SG4 gives a (100) film of Sc5SiSe4 (about 9 Å thick ({310} on the underlying cubic axes), with S for the outermost Se) an electronic density of states near the Fermi level (within about 0.2 eV) of 0.512 states/eV per atom. DFT (PBEsol) gives the B_C defect (next to 3 Ta and 3 W) in TaWMo2C4 in P3m1 (1 in 16) a substitutional energy of 1.1 eV.